With r²SCAN, we obtain for the 197Au nuclear gamma resonance (NGR) spectrum of tetragonal AuHfGe2 in No. 129 a quadrupole splitting (Au) of 0.74 mm/s, a field gradient Vzz (Au) of 6.99 ×10²¹ V/m² and a field gradient's asymmetry (Au) of 0.00.